Compound & Space group & Case & Theory & Remark & Result \\
\hline
Pt4Sc3YSb4 & P-43m, no. 215 & - & PET-OMAD-S (machine-learned potential) & - & enthalpy of formation -1.2 eV per atom \\
Cu2B2STeSe2 & C2 & - & DFT-r2SCAN & - & enthalpy of formation -0.1 eV per atom \\
Cu2ScBaGe2 & P-3m1, no. 164 & - & MS2 & doubtful: it includes the strain energy of another functional's geometry & enthalpy of formation -0.6 eV per atom \\
Pt4Ru2Sc3Zr3 & I4/mmm, no. 139 & - & DFT-r2SCAN & - & DOS near E_F (about ±0.4 eV) 0.590 states/eV per atom \\
MoV2O8 & Cmm2, no. 35 & under uniaxial strain of -2.25% in the [010] direction, other dimensions fixed & GW (G0W0 from HSE06) & - & calculated bandgap energy 2.7 eV \\
Ba3Ti2O7 & I4/mmm & - & rigid-ion Morse (force field) & without LO-TO splitting & highest phonon wavenumber at q = 0 (without LO–TO splitting) 696 cm-1 \\
Ga3NiRu2Zr3 & P-62m, no. 189 & - & DFT-PBEsol & - & DOS near E_F (about ±0.2 eV) 0.620 states/eV per atom; modulus of rigidity (Hill average) 67.41 GPa; Hill-averaged Young's modulus 178.0 GPa; elastic modulus C11 248.7 GPa; elastic modulus C12 111.3 GPa; elastic modulus C13 139.3 GPa \\
In2S2BrI & Pmm2 & - & rVV10 & - & enthalpy of formation -0.8 eV per atom \\
CdRbAs & P4/nmm, no. 129 & - & SevenNet-0 (machine-learned potential) & - & lowest optical phonon frequency at Γ (imaginary shown as negative) 46.16 cm-1 \\
LuTeCl & P4/nmm, no. 129 & - & DFT-r2SCAN & - & effective mass of electrons 0.38 m0 \\
LaScPt2Zn & I-4m2 & -1.5% biaxial strain in the (001) plane & DFT-PBEsol & - & V/N 20 Å³/atom \\
B4P2AsSb & P-4m2, no. 115 & - & optB88-vdW & - & hole effective mass (harmonic mean over directions) 0.260 m0 \\
Ga2Pd2ScBa & P-3m1, no. 164 & - & DFT-PBEsol & - & resistivity ρ at 300 K 42 micro-ohm cm \\
Ir2YLaB2N2 & P4mm, no. 99 & - & DFT-PBEsol & - & enthalpy of formation -1.2 eV per atom \\
SrTiSi2O7 & Cmcm & +1.5% uniaxial strain along [001], other dimensions held & evGW0@r²SCAN & - & calculated minimum direct band gap 7.657 eV \\
SnSi2Ge2 & Cm & at 1 GPa & DFT-HSE06 & - & lowest optical phonon frequency at Γ (imaginary shown as negative) 62.47 cm-1 \\